Simulation summary

harmonic transition-state theory on r2SCAN+rVV10//rev-vdW-DF2 run on H-transfer step from adsorbed Mo(CH₂CHCHCH₂)₂ to the Mo(110) surface, Mo(CH₂CHCHCH₂)₂* → Mo(CH₂CHCHCH₂)(CH₂CHCHCH)* + H* (remark: the same calculation in rev-vdW-DF2 missed its lab check on barriers) finished: log10(k1/s⁻¹), forward step, T = 200 °C = 7.9, log10(k1/s⁻¹), forward step, T = 300 °C = 8.9, log10(k1/s⁻¹), forward step, T = 400 °C = 9.6, common logarithm of the rate constant of the back reaction in s⁻¹ per site, at 300 °C and unit coverages = 3.9
detailed balance with unit sticking on optB88-vdW//rev-vdW-DF2 run on CH₃CH₂CH₃ adsorbed on the (100) facet of NiAl with Al as the terminating layer (remark: the same calculation in rev-vdW-DF2 missed its lab check on binding energies) finished: desorption rate constant at 200 °C, log10(k/s⁻¹) = 11.7, desorption rate constant at 300 °C, log10(k/s⁻¹) = 12.1, desorption rate constant at 400 °C, log10(k/s⁻¹) = 12.4
HSE06 run on a-HfO₂/a-InGaZnO₄ stack, O atom (bonded to 1 Ga at 1.91 Å, 2 Zn at 2.02 to 2.16 Å and 1 Sn at 2.15 Å; bonded to the added Sn; 1.7 Å into the amorphous InGaZnO4 from the interface) at Sn on Ga's site (charge +1; 3.3 Å into the amorphous InGaZnO4 from the interface) in a stack (remark: one small model of the interface; includes a wider rearrangement of the stack) finished: net charge on O from ground-state IAO population analysis = -1.03 e
harmonic transition-state theory on optB88-vdW//rev-vdW-DF2 run on HCO* → CO* + H* over the clean Al-terminated D023-ZrAl₃(110) surface (remark: the same calculation in rev-vdW-DF2 missed its lab check on barriers; the barrier may be too low, as DFT didn't follow the whole path) finished: log10(k1/s⁻¹), forward step, T = 200 °C = 2.6, log10(k1/s⁻¹), forward step, T = 300 °C = 4.5, log10(k1/s⁻¹), forward step, T = 400 °C = 5.9, common logarithm of the rate constant of the back reaction in s⁻¹ per site, at 300 °C and unit coverages = 4.9
PBEsol on HSE06 geometries run on 4H-silicon carbide [P6₃mc, no. 186], As replacing Si adjacent to Mg replacing Si, 4H polytype, charge 0, spin 1/2, on the quasi-cubic site of Si and the quasi-cubic site of Si, about C1 symmetry, nucleus: Si with 4 C at 1.85 to 1.89 Å, 1.85 Å from the atom with the most spin, the lower in isotropic coupling's size of 2 such (remark: the isotropic part lacks core polarization) finished: A_iso(²⁹Si) = 16.9 MHz, silicon-29 dipolar hyperfine coupling constant (A∥ − A_iso)/2 = 0.27 MHz
PBEsol on r2SCAN geometries run on TiN(001)/a-SiO₂/TiN(001) stack with 1.7 extra O atoms per nm², Ti on Si's site (2.1 Å into the amorphous SiO2 from the electrode's outer plane; nearest its centre are Ti at 0.0 Å, O at 1.9 Å and O at 1.9 Å) in a stack (remark: atoms' shifts narrowly missed their lab check; one small model of the interface) finished: initial-state Si 2p BE with the defect minus that without it, for one atom 3.4 Å from the defect center = -0.15 eV, initial-state N 1s BE with the defect minus that without it, for one atom 3.5 Å from the defect center = 0.00 eV, initial-state O 1s BE with the defect minus that without it, for one atom 3.5 Å from the defect center = -0.03 eV, initial-state N 1s BE with the defect minus that without it, for one atom 3.7 Å from the defect center = 0.03 eV
HSE06 on r2SCAN geometries run on amorphous In-Ga-Zn oxide (In:Ga:Zn = 5:1:3), In atom (neighbours O at 2.08, 2.11, 2.14, 2.17 and 2.21 Å; nearest metal Zn at 3.00 Å; 2.44 Å from the defect) at an O vacancy (charge +2; the missing O was bonded to 3 In and 1 Zn; nearest metals Zn at 2.2 Å, In at 2.4 Å, In at 2.5 Å, In at 2.6 Å and In at 3.0 Å) (remark: such values missed their lab check, which had only other elements; a learned potential made the glass) finished: C_Q(¹¹⁵In) = 212 MHz, asymmetry parameter of the nuclear quadrupole interaction = 0.46
r²SCAN run on amorphous multicomponent oxide with In, Ga and Zn cations in a mole ratio of 2:3:1, In atom (bonded to 4 O; to 5 O without the defect; 2.35 Å from the defect) at an O vacancy (charge +2; the missing O was bonded to 2 In and 1 Ga; nearest metals In at 2.1 Å, In at 2.4 Å, Ga at 2.8 Å, Ga at 3.1 Å and Zn at 3.3 Å) (remark: such values missed their lab check, which had only other elements; a learned potential made the glass; includes a lasting rearrangement of the glass) finished: C_Q(¹¹⁵In) = -386 MHz, asymmetry parameter of the nuclear quadrupole interaction = 0.69
r2SCAN+rVV10 run on initially bare W(110), after adsorbing 14.2 Br per nm², removal of one surface atom as WBr4(g), 0.85 nm² cell (remark: not checked against measurements; a rebuilt layer, which a real surface needn't reach; an upper bound) finished: minimum removal energy over the sites sampled, any ligands coming from the surface = 0.08 eV
PBEsol run on C-doped antipolar Pbca ZrO₂ (3.12% of anion sites) with charge-compensating vacancies on 3.12% of the O sites, Zr₃₂C₂O₆₀ supercell, cell shape and volume relaxed to zero stress (remark: not checked against measurements) finished: computed band gap Eg (counting any defect levels) = 2.18 eV
HSE06 run on wurtzite ZnO [P63mc], Ga on Zn's site next to Li on Zn's site, in its lowest form at each charge (remark: not checked against measurements) finished: minimum principal component of the elastic dipole tensor for q = 0 (positive = expansive) = -3.6 eV, P2 (q = 0), elastic dipole tensor eigenvalue with P1 ≤ P2 ≤ P3 (positive for expansion) = -3.4 eV, largest principal value of the elastic dipole tensor in charge state 0 (positive for lattice expansion) = -3.2 eV
r²SCAN run on aluminum nitride [P6₃mc, no. 186], ordered substitutional alloy with Sn occupying 1/8 of the Al sites, wurtzite, neutral Al₇SnN₈ cell (Cm), pulled along [0001] with lateral and shear stresses relaxed to zero (remark: the cell distorts with no load, and only one orientation of that was followed) finished: bond distance r_Al–N (bond with the largest elongation, ε_tensile = 0%) = 1.948 Å, bond distance r_Al–N (bond with the largest elongation, ε_tensile = 1%) = 1.962 Å, bond distance r_Al–N (bond with the largest elongation, ε_tensile = 2.5%) = 1.987 Å, bond distance r_Al–N (bond with the largest elongation, ε_tensile = 5%) = 2.036 Å, bond distance r_Al–N (bond with the largest elongation, ε_tensile = 7.5%) = 2.100 Å, bond distance r_Al–N (bond with the largest elongation, ε_tensile = 10%) = 2.198 Å
r²SCAN run on Si-site C near the boundary between SiO₂ and polar-face 4H-SiC, depth 2.1 Å in a-SiO₂ from interface 1 with the Si face (0001) of 4H-SiC, site with 4 O neighbours (remark: one site in one model; shallow levels aren't counted; includes a wider rearrangement of the stack) finished: most stable charge state from the VBM to the CBM of 4H-SiC = 0.00 e
r²SCAN run on tantalum carbide [Fm3̄m, no. 225], freestanding [100]-oriented nanowire, 0.44 nm in diameter,, 6-atom Ta₃C₃ repeat unit (remark: this method missed its lab check on elements' work functions) finished: workfunction ϕ = 3.72 eV
r2SCAN+rVV10 run on isolated slab with 6 metal-atom layers built from bulk ferroelectric Pca21 ZrO₂ in the (010) orientation, polar axis along c, 2×1 supercell, clean surfaces, 2 La substituting for Zr in the outermost cation layer, 1 O vacancy, both per 54 Å² supercell (remark: this method missed its lab check; includes a lasting rearrangement of the host; the doped film is only metastable with the dopants in the middle) finished: energy of segregation from the slab's innermost layers (negative when energetically favourable) = -0.617 eV per La
PBEsol on r2SCAN geometries run on additional palladium atom in the amorphous Ni₅₀Ta₅₀ matrix, largest-void insertion with ionic relaxation, mean of the per-site values (remark: the same calculation in r2SCAN missed its lab check; a learned potential made the glass; single hops understate the barrier to diffusion) finished: minimum single-hop barrier = 1.79 eV
LAK on r2SCAN geometries run on amorphous oxide of In and Ga in the atomic ratio 1:2, Ga atom (bonded to 4 O at 1.81 to 1.90 Å), defect-free, melt-quenched sample 3 (remark: such values missed their lab check; a learned potential made the glass) finished: ⁷¹Ga quadrupolar coupling constant C_Q = 21.0 MHz
rev-vdW-DF2 run on CH₂CCH₂ on CH₃C/Ir(111) at a precoverage of 6.2 CH₃C/nm², 1.61 nm² surface supercell finished: net adsorbate charge (Bader partitioning of the electron density) = -0.32 e, ΔΦ_ads = -0.12 eV, harmonic ν_max of the adsorbate = 3041 cm⁻¹
rev-vdW-DF2 run on an adatom of In on free-standing monolayer GaSe (remark: a carrier spreads over the cell; not checked against measurements) finished: binding energy of the free neutral atom to the sheet (positive if bound) = 1.13 eV
RPBE at r2SCAN's lattice run on wurtzite gallium nitride, Mn replacing Ga adjacent to interstitial N, charge -1, Cs symmetry, local vibrational mode: the highest of 3, mainly a stretch of N-N finished: mode frequency (harmonic) = 1082 cm⁻¹
rev-vdW-DF2//r2SCAN+rVV10 run on otherwise H-passivated Si(001)-2×1 surface with non-rebonded SB steps, reaction Ge2H6(g) → GeH3* + GeH3* (dissociative adsorption) at two neighbouring atoms of a step's edge (bare Si and bare Si), surface cell area 4.73 nm² (remark: not checked against measurements) finished: adsorption energy of the reactant before it reacts (negative values mean binding) = -0.38 eV, product energy referenced to the separated reactants = -2.43 eV
TASK on r2SCAN+rVV10 geometries run on a shorted capacitor of polar (Pca21) ZrO2 (001) between Mo(110) electrodes, 8 cation planes thick, bcc Mo strained to fit the film, abrupt single-domain model, polarization counted from cubic fluorite, with 1/2 O removed for each outermost cation at its top interface, polarized toward the top interface (remark: not checked against measurements) finished: normal component of the electric field within the film (negative if directed against the polarisation) = -2.3 MV/cm
HSE06 on r2SCAN geometries run on boron nitride [F4̄3m, no. 216], N replacing B at a full screw dislocation, b = 1/2⟨110⟩, u = ⟨110⟩, minimum-energy core found, linear defect density of one per 10.2 Å (remark: not checked against measurements) finished: ε(0/-1) − E_VBM in the bulk = 4.81 eV, ε(-1/-2) − E_VBM in the bulk = 5.40 eV
B2GP-PLYP-D3(BJ)//ωB97X-D3(BJ) run on gas-phase dissociative ionization e⁻ + PH2(hmds) → PH(hmds) + H⁺ + 2 e⁻, hmds: bis(trimethylsilyl)amido (remark: not checked against measurements) finished: minimum energy thermochemically required for the reaction at 0 K = 16.65 eV
HISS run on β-Si3N4 [P63/m], C on Si's site next to a vacancy of N, on the N site with 3 Si neighbours at a mean 1.74 Å, net spin 1 μB at charge -2 and 0 μB at charge -3, in a metastable form at charge -2 (remark: it has rearranged away from the named sites; the same atoms are lower as another defect; such values missed their lab check) finished: vertical photoluminescence energy for electron capture at charge -2 = 1.20 eV, vertical defect-to-conduction-band transition energy, initial charge -3 = 3.74 eV, Eem for hole capture at q = -3 (vertical, if radiative) = 2.88 eV, vertical optical transition energy for hole ionization at q = -2 = 5.43 eV
LDA run on noncentrosymmetric orthorhombic Pca2₁ polymorph of ZrO₂, (011) film biaxially strained by 0%, P reversal in 32 f.u., lowest path found, path unconstrained (remark: not checked against measurements) finished: ferroelectric switching barrier = 41.7 meV per formula unit
HSE06 run on 2H-molybdenum disulphide [P6₃/mmc, no. 194], C in an interstitial position (remark: a lower state may be missing; a charge may not be stable; this method missed its lab check) finished: trap depth Ec − Et (−/2−) = 0.20 eV
HSE06 on r2SCAN geometries run on amorphous In-Zn oxide (In:Zn = 1:3), O atom (bonded to 1 In and 3 Zn; 3.33 Å from the defect) at an O vacancy (charge 0; the missing O was bonded to 4 Zn; nearest metals Zn at 1.2 Å, Zn at 1.5 Å, Zn at 2.6 Å, Zn at 3.0 Å and Zn at 3.0 Å) (remark: such values missed their lab check; a learned potential made the glass; it may ionize in a larger cell; includes a lasting rearrangement of the glass) finished: ¹⁷O quadrupole coupling C_Q (eQV_zz/h) = 2.27 MHz
r2SCAN+rVV10 run on amorphous SiO₂ bearing 4.1 OH groups per square nanometer, Sn atom (in C6H18N3Sn; bonded to 3 N, and to O of the surface) of the adsorbed product of the step O-H* + Sn(NMe2)4 → O-Sn(NMe2)3* + HNMe2, coverage = 0.69/nm2 (remark: one small patch, and a learned potential made the glass; the surface is metastable, as it has a lower form; the product may have lower forms) finished: minimum Sn–N bond length = 2.00 Å, maximum Sn–N bond length = 2.06 Å, Sn(adsorbate)-O(surface) bond distance = 2.01 Å, height h above the top non-H atom of the adsorbate-free slab = 0.8 Å
r²SCAN run on P substituting for Si near the interface between Si₄O₅N₂ and Si(001), at a depth of 1.6 Å in amorphous Si₄O₅N₂ from interface 2, with 1 N and 3 O nearest neighbors (remark: one site in one model; shallow levels aren't counted) finished: charge state of lowest formation energy over the whole Si band gap = 1 e
harmonic transition-state theory on RPBE//rev-vdW-DF2 run on the reaction Ti(CH3)Cl3* → Ti(CH3)Cl2* + Cl* on Si-terminated C54-TiSi2(111) precovered with 8.8 Si per nm², 1.36 nm² cell (remark: may be too fast, as any rise to the separated fragments isn't counted) finished: log₁₀ of the surface reaction probability per collision from the gas phase at 300 °C = -12.9
r²SCAN run on Zn substituting for Cu at the (211) twin boundary in θ-CuAl2, substituting for Cu 2.8 Å from the boundary plane, one solute atom per 0.74 nm² (remark: not checked against measurements) finished: segregation energy from substitutional solution in the CuAl₂ bulk (negative when the solute is bound) = 0.12 eV